DFT results

Q: What does WC give for NiAs-type PtSb?
A: The D(E) averaged from about 0.2 eV below to about 0.2 eV above EF is 0.479 states/eV per atom.

Task: estimate the GGA-PBE result for InGaNAs (R3m) (-1% uniaxial strain along [0001]).
Answer: D(E) averaged from about 0.2 eV below to about 0.2 eV above EF 0.099 states/eV per atom, E_strain 0.855 meV/atom and uniaxial stress (tension positive) -1.450 GPa

Q: What does GGA-PBEsol give for trigonal RuCoNiGe6 (P3m1)?
A: The D(E) averaged from about 0.2 eV below to about 0.2 eV above EF is 0.497 states/eV per atom.

Task: estimate the GGA-PBEsol result for TaCo (P-6m2).
Answer: D(E) averaged from about 0.2 eV below to about 0.2 eV above EF 1.409 states/eV per atom, Fermi-surface average of vF 2.784 10⁵ m/s, spin polarisation of the electronic states near the Fermi level -16.61 % and largest local magnetic moment (spin contribution) 0.703 μ_B

Q: What does DFT-LDA give for rock-salt NbC (Fm-3m)?
A: The D(E) averaged from about 0.2 eV below to about 0.2 eV above EF is 0.360 states/eV per atom, the Fermi-surface average of vF is 8.191 10⁵ m/s, the Drude plasma energy ħω_p averaged over directions is 7.562 eV and the mean ρ0 × λ over crystal directions is 7.062 10⁻¹⁶ Ω m².

Q: What does RPBE give for hexagonal NbAl2 (P6222)?
A: The D(E) averaged from about 0.2 eV below to about 0.2 eV above EF is 0.812 states/eV per atom.

Task: estimate the GGA-PBEsol result for cubic KCaWNbO6 (F-43m) (at 2.5 GPa).
Answer: D(E) averaged from about 0.2 eV below to about 0.2 eV above EF 0.230 states/eV per atom

Task: estimate the GGA-PBEsol result for a 2D sheet of Ta3TiSe8.
Answer: D(E) averaged from about 0.2 eV below to about 0.2 eV above EF 0.415 states/eV per atom

Task: estimate the DFT-LDA result for trigonal SnSiNSb (P3m1) (at 4 GPa).
Answer: D(E) averaged from about 0.2 eV below to about 0.2 eV above EF 0.177 states/eV per atom and Fermi-surface average of vF 5.332 10⁵ m/s

Task: estimate the GGA-PBEsol result for trigonal TaNbC2 (P3m1) (on the lattice of TaNbN2).
Answer: D(E) averaged from about 0.2 eV below to about 0.2 eV above EF 0.652 states/eV per atom and Fermi-surface average of vF 3.957 10⁵ m/s

Q: What does PBE+D3(BJ) give for monoclinic VPtSe4 (C2/m) (-1.2% biaxial strain in the (100) plane)?
A: The D(E) averaged from about 0.2 eV below to about 0.2 eV above EF is 0.403 states/eV per atom, the spin polarisation of the electronic states near the Fermi level is 59.13 %, the largest local magnetic moment (spin contribution) is 1.284 μ_B, the E_strain is 2.360 meV/atom and the average of the two in-plane principal stresses (tension taken as positive) is -1.529 GPa.

Q: What does PBE+D3(BJ) give for hexagonal WPBr (P-6m2) (at 1 GPa)?
A: The D(E) averaged from about 0.2 eV below to about 0.2 eV above EF is 0.805 states/eV per atom.

Q: What does rSCAN give for rhombohedral TaNbSi2 (R-3m) (at 12 GPa)?
A: The D(E) averaged from about 0.2 eV below to about 0.2 eV above EF is 0.556 states/eV per atom and the Fermi-surface average of vF is 5.474 10⁵ m/s.

Task: estimate the rSCAN result for tetragonal diplatinum silicide (+1.5% uniaxial strain along [001], other dimensions held).
Answer: D(E) averaged from about 0.2 eV below to about 0.2 eV above EF 0.235 states/eV per atom and Fermi-surface average of vF 11.35 10⁵ m/s

Task: estimate the GGA-PBEsol result for Ti2CoCu (Pm) (on the lattice of Zr2CoCu).
Answer: D(E) averaged from about 0.2 eV below to about 0.2 eV above EF 1.109 states/eV per atom and Fermi-surface average of vF 1.798 10⁵ m/s

Q: What does revPBE give for tetragonal Pt2In3Ga (P-4m2) (at 1.5 GPa)?
A: The D(E) averaged from about 0.2 eV below to about 0.2 eV above EF is 0.415 states/eV per atom.